Simulation summary

HSE06 gives Ti2O3(CNO)2 (space group P-1) a computed band gap of 3.2 eV.
HSE06 gives Sn(NH3)2Br2 (space group Fmm2) a computed band gap of 3.2 eV.
HSE06 predicts that Cs3VSe4 (space group Pnma) has a computed band gap of 2.4 eV.
HSE06 gives hexagonal dipotassium peroxide (space group P6₃/mmc) a computed band gap of 4.4 eV.